Calculated properties

A (110)-oriented surface of high-pressure clinoenstatite (MgSiO3) (space group C2/c, monoclinic) (O-terminated, with Mg beneath) was studied in r2SCAN, where its calculated surface gap equals 4.95 eV.
Within r2SCAN, a self-localized hole in K4B10O19H4 (space group C2/c, monoclinic) is found to have a self-trapping energy EST of 1.44 eV, an energy level above the valence band maximum of 3.65 eV and a lattice deformation energy of 2.21 eV.
Within r2SCAN+U, MnSiO3 (110) (space group C2/c, monoclinic) (O-terminated, with Mn beneath, from the bulk band edges) is found to have an EA of 3.24 eV.
Within r2SCAN, the (105) surface of Ba2Cu2CoO2S2 (space group I4/mmm) (ending in half a plane of O over Cu) is found to have a local magnetic moment of the topmost Co atoms of 2.17 μ_B.
ScMgYSe4 (110) (space group Imma, orthorhombic) (terminated by half a plane of Mg, with Se beneath, from the bulk band edges) was studied in r2SCAN+rVV10, where its valence band maximum below the vacuum level equals 5.74 eV.
Within r2SCAN, the (20-1) surface of Ta12O29 (space group C2/m) (ending in O (out of TaO) over Ta (out of TaO2), 2 O (out of TaO2), Ta (out of TaO) and 2 O) is found to have an electron work function of 3.07 eV.
The Ge–Pt exchange defect in skutterudite Pt4BaGe12 (charge: 0) was studied in r2SCAN, where its E_f (close antisite pair) equals 1.34 eV.
P on Se's site in GaSe (space group C2/m) (site 4i at 0.34 0 0.32) was studied in r2SCAN+rVV10 with HSE06 band edges, where its zero-phonon transition energy for electron capture by the q = 0 defect equals 1.68 eV, its relaxation energy for electron capture in charge state 0 equals 0.36 eV, its average phonon energy for electron capture in charge state 0 equals 23 meV, its lower bound on the electron–phonon coupling strength (Huang–Rhys S) for electron capture at defect charge 0 equals 15.5, its classical electron capture barrier ΔEb (initial charge 0) equals 1.19 eV and its PL band maximum ħω_max for radiative capture of a CBM electron in charge state 0 equals 1.32 eV.
As_Ge in chalcopyrite ZnGeAs2 was studied in r2SCAN with HSE06 band edges, where its (+/0) donor level above the valence band equals 0.78 eV and its (+/0) donor level below the conduction band equals 0.26 eV.
Cu2Mg3Sr2 (001) (space group C2/m, monoclinic) (terminated by half a plane of Mg, with Cu beneath) was studied in r2SCAN, where its electron work function equals 3.01 eV.
A substitutionally disordered alloy of WxMo1−xS2 (x = 0.619) (space group P63/mmc, hexagonal) was studied in r2SCAN+rVV10, where its V/N equals 18.1 Å^3/atom.
Within r2SCAN, FeLa3SiS7 (10-10) (space group P63, hexagonal) (terminated by half a plane of Fe, with S beneath, from the bulk band edges) is found to have an EA of 3.24 eV.
Al2Ag2TeSe3 (110) (space group C2, monoclinic) (Te-terminated, with Al beneath, from the bulk band edges) was studied in r2SCAN+rVV10, where its valence band maximum below the vacuum level equals 5.85 eV.
Al_Ge in HgCu2GeSeS3 (space group Cm, monoclinic) (in the growth regime where the defect forms most readily) was studied in r2SCAN with HSE06 band edges, where its midgap formation energy equals 0.63 eV.
Interstitial H in SrZrF6 (space group Cmme) (in the growth that favours it most) was studied in r2SCAN with HSE06 band edges, where its midgap formation energy equals 0.76 eV.
S vacancy in Sc2O2S (space group P63/mmc) was studied in r2SCAN with HSE06 band edges (remark: further charges may be stable), where its no. of unpaired e⁻ (charge +2) equals 0.00, its no. of unpaired e⁻ (charge +1) equals 1 and its no. of unpaired e⁻ (charge 0) equals 0.00.
Mg and Pd on each other's sites in MgPd2 (space group Pnma) (charge: 0) was studied in r2SCAN, where its E_f (close antisite pair) equals 0.80 eV.
Ce on Sc's site in ScAlTeO6 (space group P-31c) (in the growth that favours it most) was studied in r2SCAN with HSE06 band edges, where its midgap formation energy equals 0.59 eV.
K3Zr(SO4)F5·H2O (021) (space group P21/c, monoclinic) (terminated by H (out of K2FH), with O (out of OF), K, H, F (out of OF), OF, KOF, OF, K2F (out of K2FH) and S beneath) was studied in r2SCAN, where its outward relaxation of surface H atoms relative to the slab center equals -0.64 Å.
S_P in alpha-CdP2 (4a site at (0.01, 0.73, 0.15)) was studied in r2SCAN with HSE06 band edges, where its luminescence band width at 300 K for capture of a hole by the defect with charge 0 equals 0.39 eV.
Within DD-RSH-CAM, V_S in SnMgAg2S4 (space group I-4, tetragonal) (remark: further charges may be stable) is found to have a (2+/+) double donor level above the valence band of 0.83 eV, a (2+/+) double donor level below the conduction band of 1.71 eV, a (+/0) donor level above the valence band of 0.92 eV and a (+/0) donor level below the conduction band of 1.62 eV.
The (111) surface of gamma-Ge3N4 (space group Fd-3m) (ending in half a plane of Ge over Ge and 4 N, from the bulk band edges) was studied in r2SCAN, where its valence band maximum below the vacuum level equals 6.10 eV.
Within r2SCAN with HSE06 band edges, S_O in monoclinic Y2O3 (lattice site 2a (0 0 0), growth environment most favourable for its incorporation) (remark: further charges may be stable) is found to have a formation energy in the -2 charge state with the Fermi level at the valence band maximum of 12.02 eV.
H_i in IrPS (space group P213, cubic) was studied in HSE06, where its (+/-) transition level above the valence band equals 1.87 eV and its (+/-) transition level below the conduction band equals 0.84 eV.
Within HSE06, Ga2Zn3CdAg2S8 (001) (space group P1, triclinic) (AgGaS2-terminated, with S beneath, from the bulk band edges) is found to have an EA of 3.92 eV.
Within r2SCAN, migration of the chlorine interstitial in BN (zinc-blende, singly positive) (remark: this method missed its lab check) is found to have a migration energy Em for 3D transport of 2.88 eV.
Hg3MgTe4 (100) (space group P-43m, cubic) (terminated by half a plane of Hg, with 2 Te beneath, from the bulk band edges) was studied in HSE06, where its valence band maximum below the vacuum level equals 5.40 eV.
Within r2SCAN+U, TiNa2Cl4 (010) (space group Pbam, orthorhombic) (Cl-terminated, with Ti beneath, from the bulk band edges) is found to have a valence band maximum below the vacuum level of 4.61 eV.
Cu2Bi2O2TeS (100) (space group P4mm, tetragonal) (BiCuOTe-terminated, with BiCuOS beneath, from the bulk band edges) was studied in HSE06, where its valence band maximum below the vacuum level equals 4.32 eV.
Neutral V_Pd in PdCa2Ge3 (space group P6/mmm, hexagonal) (under palladium-rich conditions) was studied in r2SCAN, where its unrelaxed formation energy E_f equals 1.72 eV and its ΔM_tot equals 0.0 μ_B.
baddeleyite-type TiO2 (010) (terminated by half a plane of O, with O beneath, from the bulk band edges) was studied in HSE06, where its valence band maximum below the vacuum level equals 8.81 eV. When TiO2 (anatase, I41/amd) is measured, the ionisation energy is 7.3 eV (valence band maximum relative to vacuum).
Within r2SCAN+rVV10, UAuRbSe3 (130) (space group Cmcm, orthorhombic) (Au-terminated, with Rb beneath, from the bulk band edges) is found to have a valence band maximum below the vacuum level of 4.29 eV.